Computed values

Task: estimate the PBEsol result for SrCuMnGe<sub>2</sub> in #119 (uniaxial strain ε = +1% along [001]).
Answer: calculated band gap E<sub>g</sub> 0.00 eV

Q: What does PBEsol+D3 give for Cd<sub>3</sub>Zn<sub>5</sub>Te<sub>8</sub> in #160 (remark: doubtful: it includes the strain energy of another functional's geometry)?
A: The E<sub>f</sub> is -0.17 eV atom⁻¹.

Task: estimate the mBEEF result for FePbTeO<sub>6</sub> in #149.
Answer: largest atomic spin magnetic moment 1.704 μB

Task: estimate the rev-vdW-DF2 result for SeO2 in P212121 (at 2 GPa).
Answer: electron effective mass 0.76 m_e

Task: estimate the optB88-vdW result for MnRuP in #189 (remark: not the ground state).
Answer: near-Fermi-level density of states (DOS, window half-width ≈ 0.2 eV) 0.712 states/eV per atom, spin polarisation near the Fermi level -5.93 % and largest atomic spin magnetic moment 3.395 μB

Q: What does HSE06 give for tetragonal Sr<sub>2</sub>CoOsO<sub>6</sub>?
A: The largest atomic spin magnetic moment is 2.715 μB.

Q: What does r2SCAN give for Pb<sub>2</sub>Mg<sub>2</sub>S<sub>3</sub>Se in #160?
A: The harmonic average of the effective mass of holes over crystal directions is 0.332 m_e.

Task: estimate the SCAN+rVV10 result for CrB-type VB in #63 (uniaxial strain ε = -2.25% along [100]).
Answer: calculated band gap E<sub>g</sub> 0.00 eV
Measurements on unstrained VB (Cmcm) find a band gap of 0 eV (metallic, no gap).

Q: What does LDA+SOC give for YbPd<sub>2</sub>Pt in #123 ((001) biaxial strain, ε<sub>∥</sub> = +1.6%, ε<sub>⊥</sub> = 0) (remark: doubtful: the average over energy may be far from the value at the Fermi level itself, and can even change the other way)?
A: The near-Fermi-level density of states (DOS, window half-width ≈ 0.2 eV) is 4.470 states/eV per atom.

Task: estimate the PBEsol result for Ti4Rh4Bi3As in P-43m.
Answer: atomic volume 19.0 Å^3/atom

Q: What does PBEsol give for Ru<sub>2</sub>PdNiSiGe<sub>3</sub> in #6 (remark: doubtful: a label or description may not fit the structure that was computed)?
A: The ΔE vs. Cm order is -0.246 meV/atom.

Q: What does PET-OMAD-S (machine-learned potential) give for Ru<sub>6</sub>CuRhAl<sub>16</sub> in #12 ((001) biaxial strain, ε<sub>∥</sub> = +3%, ε<sub>⊥</sub> = 0)?
A: The strain energy is 24.74 meV/atom and the mean in-plane stress σ<sub>∥</sub> (positive = tensile) is 8.913 GPa.